Relaxed structures from a DFT study of interstitial Be at the threading screw (c-type) dislocation in GaN (P63mc)

They can include metastable forms and reference structures, such as a clean host or a free molecule. Learned potentials proposed many of the starting structures, and made any amorphous part.

The defect in the dipole's cell (BeGa336N336, charge +2, net moment 2 μB), relaxed in r2SCAN:
673
Lattice="17.5781 -19.2567 2.5678 20.6375 19.2567 -2.5087 0 0 10.3674" pbc="T T T"
N 15.42 13.265 -1.375
N 16.979 10.523 -1.333
N 23.317 10.565 -1.309
N 24.906 13.325 -1.293
N 20.146 10.549 -1.243
N 18.569 13.303 -1.179
N 21.737 13.321 -1.158
N 23.315 16.088 -0.985
Ga 13.749 8.7 -0.908
Ga 26.52 8.726 -0.899
N 20.153 16.075 -0.937
Ga 15.363 11.427 -0.785
Ga 15.341 5.955 -0.657
Ga 24.9 6.002 -0.695
Ga 16.945 8.697 -0.68
Ga 23.323 8.733 -0.676
Ga 24.929 11.472 -0.736
Ga 20.134 8.716 -0.6
Ga 18.547 11.451 -0.612
Ga 21.736 11.468 -0.597
Ga 16.965 14.188 -0.553
Ga 18.533 5.965 -0.514
Ga 21.719 5.982 -0.523
Ga 20.147 14.205 -0.451
Ga 23.334 14.216 -0.506
Ga 23.292 3.248 -0.365
Ga 16.94 3.218 -0.333
Ga 20.121 3.229 -0.29
N 4.267 3.239 -0.241
Ga 18.568 16.948 -0.224
Ga 21.732 16.96 -0.215
Ga 12.207 0.477 -0.001
Ga 15.372 0.47 -0.021
Ga 18.539 0.472 -0.008
Ga 21.689 0.484 -0.001
Ga 24.81 0.51 -0.021
N 32.817 3.203 0.017
N 7.505 3.231 0.074
Ga 2.648 2.289 0.24
N 9.309 0.323 0.278
Ga 23.357 -2.269 0.372
Ga 5.837 2.285 0.367
Ga 34.482 2.264 0.399
N 28.301 -3.158 0.537
Ga 13.824 -2.288 0.464
N 9.051 5.957 0.512
N 31.226 5.951 0.467
Ga 26.56 -2.275 0.629
Ga 31.265 2.252 0.695
N 29.553 3.181 0.653
N 10.616 8.711 0.705
N 29.658 8.727 0.724
N 29.803 -5.957 0.835
Ga 24.966 -5.028 0.788
N 8.96 -3.157 0.771
N 10.73 3.222 0.822
Ga 32.877 5.017 0.848
N 7.436 -5.932 0.914
Ga 12.245 -5.042 0.892
Ga 10.652 -2.276 0.903
Ga 9.05 2.401 0.883
Ga 7.395 5.041 0.883
N 28.055 5.971 0.914
N 12.216 5.952 0.979
N 13.788 8.703 1.047
Ga 10.651 -7.783 1.13
Ga 26.565 -7.78 1.089
N 26.484 8.736 1.057
Ga 28.155 -5.014 1.211
N 31.504 -3.263 1.175
Ga 8.982 7.789 1.158
N 15.396 11.431 1.167
N 24.902 11.499 1.219
N 5.828 -3.169 1.319
N 26.37 3.301 1.298
Ga 29.701 5.024 1.298
N 15.363 5.928 1.299
N 24.857 6.004 1.258
N 16.961 8.688 1.273
N 23.298 8.74 1.277
N 18.555 11.464 1.341
Ga 9.069 -5.001 1.354
N 13.789 3.149 1.435
Ga 10.579 5.043 1.399
N 18.537 5.939 1.44
N 21.705 5.962 1.43
N 20.13 8.713 1.352
N 21.724 11.487 1.356
N 16.984 14.218 1.402
N 23.317 14.253 1.449
Ga 7.481 -7.78 1.49
Ga 29.74 -7.798 1.464
N 34.58 -3.194 1.544
N 27.608 0.625 1.548
Ga 12.16 7.797 1.544
Ga 28.115 7.81 1.532
N 20.146 14.237 1.503
Be 28.997 0.093 1.598
N 16.951 3.172 1.623
N 23.272 3.209 1.589
Ga 31.378 -5.105 1.714
Ga 29.904 -2.407 1.661
N 7.185 -0.381 1.689
N 20.118 3.188 1.664
Ga 13.755 10.539 1.659
Ga 26.525 10.568 1.708
N 18.561 16.991 1.731
N 21.727 17.002 1.74
Ga 5.883 -5.041 1.784
N 4.192 -0.396 1.814
Ga 27.966 2.447 1.821
Ga 26.479 5.137 1.801
Ga 15.344 7.789 1.843
Ga 24.912 7.843 1.838
Ga 7.408 -2.277 1.893
N 1.073 -0.414 1.861
N 33.105 -0.406 1.892
N 36.169 -0.423 1.932
N 15.385 0.403 1.936
N 18.543 0.423 1.947
N 24.788 0.44 1.926
Ga 13.748 5.04 1.871
Ga 16.957 10.522 1.901
Ga 23.33 10.571 1.923
Ga 15.385 13.239 1.863
Ga 24.934 13.316 1.937
N 30.249 -0.531 2.038
N 12.233 0.322 1.962
N 21.688 0.435 1.952
Ga 18.54 7.794 1.995
Ga 21.728 7.815 1.993
Ga 20.142 10.549 1.989
Ga 12.216 2.256 2.051
Ga 16.94 5.048 2.093
Ga 23.309 5.082 2.066
Ga 18.555 13.282 2.053
Ga 21.741 13.303 2.074
Ga 4.263 -2.286 2.197
N 20.179 -2.329 2.248
Ga 32.99 -2.313 2.19
Ga 24.867 2.345 2.246
N 2.643 2.351 2.196
Ga 20.127 5.059 2.152
Ga 23.332 16.052 2.244
N 15.415 -16.028 2.313
N 18.63 -16.021 2.257
N 16.994 -2.337 2.264
N 23.369 -2.324 2.329
Ga 8.787 0.363 2.308
Ga 15.367 2.296 2.311
N 5.824 2.373 2.317
Ga 20.145 16.037 2.293
N 13.819 -2.352 2.417
Ga 18.538 2.304 2.386
Ga 21.707 2.318 2.378
N 34.486 2.341 2.359
N 17.01 -13.29 2.503
N 20.222 -13.284 2.513
N 18.599 -5.076 2.474
N 21.796 -5.069 2.527
N 18.61 -10.551 2.603
N 17.004 -7.817 2.621
N 20.207 -7.811 2.611
N 15.405 -5.081 2.57
N 26.589 -2.304 2.588
Ga 2.632 0.463 2.6
Ga 5.723 0.472 2.603
N 13.794 -13.298 2.652
N 23.432 -13.287 2.698
N 15.402 -10.557 2.678
N 21.817 -10.546 2.685
N 24.994 -5.05 2.742
Ga 13.84 -0.456 2.742
Ga 16.975 -0.455 2.688
Ga 20.123 -0.448 2.689
Ga 23.251 -0.434 2.713
Ga 26.353 -0.39 2.705
Ga 34.63 0.444 2.714
Ga 37.724 0.456 2.68
N 31.293 2.366 2.656
Ga 17.036 -16.972 2.81
N 13.805 -7.817 2.784
N 23.408 -7.8 2.756
N 12.219 -5.08 2.845
Ga 31.677 0.511 2.776
N 7.437 5.045 2.837
N 32.86 5.077 2.803
N 12.198 -10.547 2.901
N 25.015 -10.546 2.921
N 10.664 -2.364 2.872
N 8.984 2.23 2.852
N 26.596 -7.796 3.045
Ga 18.592 -3.208 2.965
Ga 21.767 -3.199 3.003
Ga 4.216 3.216 2.986
Ga 15.427 -14.226 3.127
Ga 18.616 -14.218 3.063
N 10.608 -7.774 3.087
Ga 15.428 -3.215 3.052
Ga 10.803 -0.502 3.082
N 9.031 7.771 3.116
Ga 21.8 -14.218 3.153
Ga 17.018 -11.472 3.234
Ga 20.203 -11.464 3.24
Ga 17.015 -5.967 3.192
Ga 20.193 -5.958 3.175
N 28.179 -5.065 3.165
Ga 24.955 -3.167 3.176
Ga 32.917 3.209 3.235
Ga 15.425 -8.724 3.333
Ga 18.608 -8.716 3.251
Ga 21.791 -8.707 3.322
Ga 23.373 -5.944 3.309
N 9.014 -4.982 3.317
Ga 12.29 -3.234 3.34
Ga 7.382 3.171 3.293
N 29.647 5.022 3.255
Ga 13.829 -11.475 3.382
Ga 23.384 -11.463 3.407
N 7.437 -7.754 3.447
N 29.781 -7.794 3.419
Ga 13.843 -5.976 3.37
N 10.627 4.978 3.362
Ga 24.968 -8.709 3.543
N 12.201 7.763 3.502
N 28.071 7.79 3.489
Ga 12.237 -8.713 3.56
Ga 26.538 -5.956 3.617
N 29.887 -2.59 3.58
N 13.787 10.539 3.615
Ga 10.65 -11.475 3.671
Ga 10.652 -5.941 3.717
N 31.428 -5.114 3.665
N 5.852 -4.978 3.742
Ga 28.135 -3.248 3.746
Ga 8.98 5.935 3.739
Ga 31.298 5.942 3.691
N 26.49 10.561 3.663
N 27.969 2.313 3.764
N 13.792 4.995 3.828
N 26.452 5.066 3.756
N 15.372 7.772 3.798
N 24.89 7.815 3.791
N 15.382 13.305 3.816
Ga 9.065 -8.7 3.892
Ga 28.145 -8.708 3.881
N 7.433 -2.159 3.854
Ga 29.675 3.198 3.852
N 18.549 7.783 3.948
N 21.72 7.8 3.946
Ga 10.57 8.709 3.932
N 16.967 10.539 3.853
N 20.14 10.555 3.942
N 23.313 10.568 3.876
N 24.902 13.326 3.891
Ga 9.068 -3.167 3.985
Ga 29.837 -0.724 4.042
N 12.246 2.189 4
Ga 10.602 3.171 4.045
N 16.958 5.016 4.047
N 23.294 5.049 4.019
Ga 29.705 8.712 3.952
N 18.554 13.314 4.006
N 21.729 13.325 4.027
Ga 29.742 -5.966 4.055
Ga 7.48 -5.935 4.142
N 32.984 -2.285 4.14
N 20.129 5.031 4.105
Ga 28.113 5.966 4.143
N 4.265 -2.232 4.152
N 24.858 2.3 4.199
Ga 12.158 5.949 4.207
N 20.131 16.083 4.248
N 23.305 16.091 4.2
N 15.374 2.249 4.265
N 18.543 2.266 4.34
N 21.709 2.279 4.332
Ga 13.749 8.708 4.275
Ga 26.522 8.725 4.285
Ga 15.348 11.451 4.398
Ga 24.928 11.472 4.448
Ga 31.406 -3.345 4.451
Ga 5.898 -3.181 4.547
N 5.851 0.54 4.533
Ga 26.484 3.277 4.538
Ga 15.342 5.959 4.527
Ga 24.906 6.001 4.493
Ga 16.94 8.706 4.504
Ga 23.323 8.734 4.51
N 16.952 -0.492 4.642
N 20.128 -0.485 4.642
N 2.663 0.504 4.552
N 37.701 0.493 4.633
Ga 20.132 8.721 4.584
Ga 18.54 11.459 4.572
Ga 21.733 11.471 4.588
Ga 16.946 14.204 4.63
N 13.751 -0.503 4.697
N 23.283 -0.475 4.666
N 26.397 -0.428 4.678
N 31.354 0.39 4.722
Ga 28.038 0.521 4.715
N 34.531 0.476 4.668
Ga 13.751 3.214 4.663
Ga 18.533 5.968 4.67
Ga 21.72 5.985 4.661
Ga 20.137 14.211 4.734
Ga 23.329 14.217 4.678
N 17.036 -16.915 4.767
Ga 34.544 -3.241 4.766
Ga 23.302 3.255 4.818
N 18.581 -3.23 4.92
Ga 7.483 -0.406 4.932
N 4.261 3.245 4.942
Ga 16.944 3.219 4.851
Ga 20.125 3.231 4.894
N 18.618 -14.172 5.017
N 15.375 -3.234 5.007
N 21.786 -3.224 4.96
N 10.426 -0.354 5.037
Ga 18.538 16.953 4.963
Ga 21.719 16.962 4.969
N 15.419 -14.176 5.082
N 21.814 -14.167 5.106
N 16.995 -5.97 5.146
N 20.203 -5.966 5.129
N 25.003 -3.205 5.138
Ga 1.079 -0.464 5.095
Ga 4.263 -0.453 5.055
Ga 32.951 -0.525 5.144
Ga 24.844 0.536 5.132
N 17.01 -11.441 5.187
N 20.214 -11.437 5.193
N 18.607 -8.704 5.204
Ga 36.126 -0.482 5.17
Ga 12.191 0.485 5.206
Ga 15.369 0.472 5.167
Ga 18.542 0.473 5.177
Ga 21.702 0.488 5.18
N 32.831 3.204 5.195
N 13.807 -11.446 5.336
N 15.401 -8.708 5.286
N 21.815 -8.703 5.276
N 13.787 -5.967 5.325
N 23.413 -5.958 5.266
N 12.151 -3.206 5.301
N 7.498 3.234 5.257
N 23.418 -11.45 5.361
N 9.242 0.42 5.404
Ga 2.644 2.291 5.425
Ga 15.452 -16.05 5.54
Ga 18.625 -16.044 5.486
N 12.197 -8.709 5.515
N 25.016 -8.711 5.5
Ga 16.991 -2.287 5.493
Ga 20.173 -2.281 5.476
N 10.61 -11.47 5.628
N 26.615 -5.946 5.578
Ga 13.813 -2.286 5.648
Ga 23.357 -2.262 5.553
Ga 5.827 2.291 5.555
Ga 34.485 2.262 5.581
Ga 17.024 -13.298 5.733
Ga 20.204 -13.292 5.743
N 10.587 -5.942 5.674
Ga 18.599 -5.039 5.704
N 28.23 -3.156 5.707
N 9.054 5.957 5.697
N 31.238 5.957 5.65
Ga 18.61 -10.544 5.833
N 9.021 -8.706 5.847
N 28.194 -8.718 5.838
Ga 20.2 -7.79 5.842
Ga 15.418 -5.043 5.801
Ga 21.784 -5.031 5.756
Ga 26.545 -2.228 5.777
Ga 31.284 2.23 5.848
N 29.618 3.203 5.804
Ga 13.845 -13.3 5.879
Ga 23.385 -13.302 5.924
Ga 15.426 -10.549 5.908
Ga 21.796 -10.542 5.914
Ga 17.014 -7.795 5.852
N 10.619 8.714 5.888
N 29.659 8.721 5.908
Ga 13.83 -7.798 6.014
Ga 23.385 -7.783 5.985
N 29.781 -5.94 6.014
Ga 24.968 -5.013 5.966
N 8.944 -3.152 5.959
N 10.735 3.22 6.019
Ga 32.881 5.013 6.033
Ga 12.241 -10.552 6.128
N 7.432 -5.931 6.097
Ga 12.239 -5.035 6.076
Ga 10.63 -2.271 6.116
Ga 9.043 2.399 6.076
Ga 7.394 5.043 6.067
N 28.072 5.952 6.099
Ga 24.978 -10.546 6.151
N 12.218 5.953 6.162
N 13.79 8.706 6.23
N 26.488 8.724 6.24
Ga 10.65 -7.781 6.314
Ga 26.562 -7.775 6.274
Ga 8.985 7.79 6.342
N 15.39 11.448 6.349
Ga 28.138 -4.991 6.394
N 31.374 -3.163 6.39
N 24.895 5.955 6.446
N 24.903 11.491 6.402
Ga 9.063 -5 6.54
N 5.821 -3.169 6.505
N 26.492 3.165 6.49
Ga 29.723 5.015 6.482
N 15.365 5.926 6.483
N 16.96 8.691 6.457
N 20.134 8.708 6.536
N 23.31 8.721 6.463
N 18.556 11.465 6.525
N 21.728 11.48 6.54
Ga 29.735 -7.784 6.643
N 13.79 3.142 6.624
Ga 10.582 5.043 6.589
N 18.542 5.937 6.624
N 21.72 5.949 6.615
N 16.986 14.226 6.582
N 23.318 14.25 6.632
Ga 7.48 -7.779 6.674
N 34.533 -3.172 6.724
Ga 29.73 -2.219 6.749
N 28.402 0.393 6.748
Ga 12.162 7.798 6.729
Ga 28.116 7.795 6.714
N 20.148 14.236 6.686
N 16.957 3.17 6.807
N 20.135 3.183 6.849
N 23.317 3.183 6.776
Ga 13.758 10.542 6.843
Ga 31.327 -5.047 6.895
N 7.17 -0.381 6.867
Ga 26.525 10.558 6.891
N 18.571 16.993 6.914
N 21.733 17.001 6.922
Ga 5.88 -5.04 6.968
N 1.045 -0.412 7.048
N 4.18 -0.393 7.004
Ga 28.15 2.316 6.953
Ga 26.524 5.058 6.971
Ga 15.345 7.788 7.027
Ga 24.927 7.812 7.018
Ga 15.38 13.259 7.041
Ga 7.398 -2.265 7.082
N 32.911 -0.387 7.102
N 36.097 -0.416 7.123
N 29.549 -0.238 7.092
N 15.39 0.397 7.121
N 18.558 0.421 7.131
N 21.728 0.429 7.135
N 24.901 0.417 7.095
Ga 13.748 5.037 7.055
Ga 16.954 10.528 7.082
Ga 23.335 10.558 7.106
Ga 24.934 13.309 7.119
N 12.227 0.294 7.152
Ga 12.223 2.231 7.243
Ga 23.326 5.063 7.25
Ga 18.542 7.793 7.178
Ga 21.734 7.806 7.177
Ga 20.143 10.546 7.172
Ga 18.556 13.283 7.235
Ga 16.942 5.046 7.277
Ga 20.134 5.055 7.336
Ga 21.743 13.298 7.256
N 18.627 -16.02 7.44
Ga 4.256 -2.285 7.38
N 17 -2.338 7.447
N 20.189 -2.329 7.432
Ga 32.93 -2.303 7.378
Ga 24.923 2.321 7.438
N 2.632 2.351 7.38
Ga 23.336 16.05 7.427
N 15.418 -16.03 7.496
N 23.392 -2.329 7.514
Ga 8.803 0.348 7.5
Ga 15.372 2.291 7.496
N 34.455 2.341 7.539
N 5.814 2.374 7.504
Ga 20.151 16.037 7.476
N 13.824 -2.364 7.599
Ga 18.547 2.302 7.57
Ga 21.728 2.314 7.562
N 17.01 -13.29 7.687
N 20.221 -13.282 7.697
N 18.603 -5.075 7.657
N 21.802 -5.068 7.711
N 13.798 -13.299 7.836
N 18.611 -10.55 7.787
N 17.007 -7.818 7.805
N 20.209 -7.81 7.795
N 15.41 -5.085 7.753
N 26.619 -2.383 7.756
Ga 2.617 0.463 7.783
Ga 5.724 0.47 7.786
N 31.233 2.392 7.838
N 23.433 -13.284 7.88
N 15.404 -10.558 7.861
N 21.818 -10.545 7.868
N 23.411 -7.802 7.939
N 25 -5.062 7.923
Ga 13.834 -0.465 7.922
Ga 16.983 -0.456 7.87
Ga 26.332 -0.535 7.928
Ga 20.142 -0.449 7.872
Ga 23.289 -0.441 7.896
Ga 34.526 0.445 7.893
Ga 31.416 0.524 7.933
Ga 37.684 0.455 7.862
Ga 17.036 -16.972 7.995
N 13.809 -7.823 7.967
N 12.228 -5.098 8.027
N 8.965 2.264 8.039
N 7.426 5.06 8.02
N 32.848 5.065 7.99
N 12.201 -10.547 8.084
N 25.019 -10.542 8.106
Ga 18.598 -3.207 8.149
N 10.68 -2.425 8.071
Ga 18.616 -14.218 8.247
N 26.606 -7.782 8.231
Ga 15.434 -3.217 8.234
Ga 21.777 -3.198 8.188
Ga 4.208 3.216 8.169
Ga 15.429 -14.228 8.312
Ga 21.799 -14.214 8.337
N 10.61 -7.781 8.271
Ga 10.715 -0.544 8.274
N 9.031 7.772 8.299
Ga 17.019 -11.473 8.418
Ga 20.204 -11.464 8.424
Ga 18.61 -8.715 8.435
Ga 17.019 -5.968 8.376
Ga 20.197 -5.957 8.358
N 28.213 -5.027 8.36
Ga 24.965 -3.195 8.373
Ga 32.881 3.191 8.421
N 29.627 5.01 8.45
Ga 15.428 -8.727 8.517
Ga 21.793 -8.708 8.505
Ga 23.377 -5.95 8.493
N 9.012 -5.002 8.499
Ga 12.304 -3.253 8.531
Ga 7.376 3.184 8.467
N 10.624 4.979 8.548
Ga 13.831 -11.477 8.566
Ga 23.386 -11.46 8.59
N 7.436 -7.763 8.631
N 29.786 -7.785 8.601
Ga 13.85 -5.985 8.553
Ga 12.24 -8.716 8.743
Ga 24.975 -8.702 8.726
N 29.932 -2.344 8.734
N 12.201 7.759 8.686
N 28.067 7.79 8.671
Ga 26.56 -5.938 8.801
N 31.413 -5.064 8.844
N 13.793 10.529 8.799
N 26.491 10.561 8.846
Ga 10.654 -11.475 8.855
Ga 10.657 -5.949 8.898
N 5.851 -4.987 8.925
Ga 28.22 -3.206 8.933
N 27.916 2.264 8.915
N 26.446 5.056 8.924
Ga 8.976 5.936 8.92
Ga 31.287 5.933 8.876
N 7.438 -2.183 9.039
N 13.789 4.991 9.011
N 15.374 7.766 8.982
N 24.891 7.811 8.971
Ga 9.065 -8.706 9.075
Ga 28.15 -8.704 9.064
Ga 29.622 3.193 9.063
N 18.553 7.777 9.13
N 21.723 7.796 9.129
Ga 10.57 8.705 9.116
Ga 29.703 8.711 9.135
Ga 29.754 -5.964 9.246
Ga 9.08 -3.187 9.158
N 12.233 2.181 9.189
Ga 10.563 3.153 9.19
N 16.957 5.014 9.231
N 23.293 5.039 9.202
Ga 7.48 -5.944 9.325
N 33.015 -2.262 9.323
N 4.269 -2.236 9.335
N 20.129 5.027 9.288
Ga 28.099 5.971 9.326
N 15.37 2.248 9.448
N 24.845 2.27 9.39
Ga 12.153 5.943 9.39
N 18.539 2.264 9.523
N 21.701 2.273 9.513
Ga 31.417 -3.288 9.603
Ga 29.789 -0.632 9.574
Ga 5.899 -3.192 9.727
N 2.674 0.503 9.734
N 5.882 0.526 9.723
Ga 26.449 3.288 9.716
N 16.953 -0.495 9.824
N 20.121 -0.489 9.822
N 23.259 -0.489 9.84
N 26.304 -0.539 9.82
N 34.545 0.492 9.836
N 37.71 0.496 9.812
Ga 13.742 3.211 9.842
N 13.765 -0.511 9.879
N 31.372 0.419 9.878
N 17.019 -16.917 9.95
Ga 34.555 -3.238 9.956
Ga 27.826 0.586 9.955
N 18.583 -3.233 10.103
N 21.787 -3.229 10.143
Ga 7.518 -0.44 10.095
N 18.612 -14.174 10.201
N 15.382 -3.238 10.191
Ga 4.275 -0.457 10.233
N 15.411 -14.183 10.266
N 21.809 -14.166 10.29
N 16.997 -5.973 10.33
N 20.203 -5.968 10.312
N 25.008 -3.227 10.333
Ga 1.087 -0.463 10.275
Ga 32.975 -0.506 10.308
Ga 36.134 -0.475 10.345
N 10.497 -0.432 10.261
N 17.008 -11.445 10.371
N 20.212 -11.438 10.377
N 18.607 -8.707 10.387
N 23.412 -5.965 10.45
N 13.804 -11.452 10.52
N 23.414 -11.446 10.544
N 15.402 -8.713 10.47
N 21.813 -8.705 10.459
N 13.793 -5.975 10.509
N 12.174 -3.224 10.493
Ga 15.431 -16.059 10.724
Ga 18.614 -16.047 10.669
N 12.197 -8.714 10.7
N 25.017 -8.71 10.683
Ga 16.994 -2.288 10.677
Ga 20.173 -2.283 10.66
N 10.605 -11.477 10.813
N 26.624 -5.947 10.76
Ga 17.018 -13.303 10.916
Ga 20.199 -13.293 10.926
N 10.591 -5.946 10.857
Ga 18.6 -5.041 10.887
Ga 21.784 -5.034 10.94
Ga 18.607 -10.546 11.017
N 9.021 -8.708 11.031
N 28.197 -8.722 11.021
Ga 17.014 -7.798 11.035
Ga 20.198 -7.791 11.026
Ga 15.42 -5.046 10.984
Ga 13.835 -13.308 11.062
Ga 23.379 -13.296 11.108
Ga 15.424 -10.554 11.091
Ga 21.792 -10.542 11.098
Ga 13.831 -7.803 11.198
Ga 23.383 -7.788 11.169
Ga 12.237 -10.557 11.312
Ga 24.977 -10.547 11.333
